The (11$\bar{2}$0) surface plane of Ba1 Pt1 Sb1 [P$\bar{6}$m2] (film thickness 6.8 Å) was studied in DFT-PBEsol, where its work function φ equals 3.44 eV. Within DFT-PBE, $\mathrm{Bi_{Ge}}$ (6-fold site) in Ge3 N8 Si2 Zr1 [Imm2] (1 in every 6 substituted) is found to have a unit cell dimension a of 5.913 Å, a b lattice parameter of 6.072 Å, a lattice parameter c of 8.440 Å, a mean dopant–neighbour distance over the 6 closest atoms of 2.267 Å and a relative change in mean atomic volume of 5.192 %. Within DFT-PBEsol, the (001) surface plane of monoclinic HfO$_{2}$ (film thickness 10.4 Å) is found to have an IP of 7.12 eV. The (100) surface plane of Co1 Ge1 Ru1 Si1 [P2$_{1}$] (film thickness 9.3 Å) was studied in DFT-PBEsol, where its mean nearest-neighbour (NN) spacing equals 2.357 Å, its z$_{max}$ − z$_{min}$ of the slab's atomic positions equals 7.635 Å and its separation of the closest pair of atoms equals 2.306 Å. A neutral C interstitial in BaAl2 [Fd-3m] (24-atom cell, Al-rich) was studied in optB86b-vdW (remark: doubtful: it includes the strain energy of another functional's geometry), where its energy of formation equals 0.97 eV. A thin film exposing the (110) face of Ag1 Cl1 (approximately 10 Å thick) was studied in vdW-DF-cx, where its IP equals 5.37 eV. Within DFT-PBEsol, As1 Au4 Bi2 P1 Sr4 [Imm2] is found to have a mass density of 8.720 g/cm^3, a mean nearest-neighbour (NN) spacing of 2.858 Å, a unit cell dimension a of 4.618 Å, a b lattice parameter of 17.06 Å, a lattice parameter c of 8.035 Å and a mean bond length at the As site for 3-fold coordination of 2.749 Å. Within DFT-PBEsol, neutral $\mathrm{Ge_{i}}$ in Ge1 Si2 [P$\bar{3}$m1] (in-plane biaxial strain of -1.2%, (0001) orientation (pseudocubic {111}), 54-atom simulation cell, Ge-rich growth conditions) is found to have an energy of formation of 3.41 eV. B2 Ir3 La1 [P6/mmm] was studied in PET-MAD-S 1.6 (machine-learned potential), where its highest Γ-point phonon frequency of the simulation cell equals 729.3 cm^-1. Within MACE-MPA-0 (machine-learned potential), neutral $\mathrm{Va_{Si}}$ (site 8 of 8) in Hf1 Si8 Ti7 [Pm] (32 atoms per supercell, pure elements as reference) is found to have an energy of formation of 2.17 eV. Within DFT-r2SCAN, the (110) surface plane of Hf1 N2 Zr1 [P4/mmm] (film thickness 9.1 Å) is found to have a surface energy per unit area of 1.66 J/m^2. Within r2SCAN+SOC, $\mathrm{Bi_{Ta}}$ in C1 Ta1 W2 [R$\bar{3}$m] (1 in every 7 substituted) is found to have a density of states N(E) averaged over approximately E$_{F}$ ± 0.4 eV of 0.504 states/eV per atom.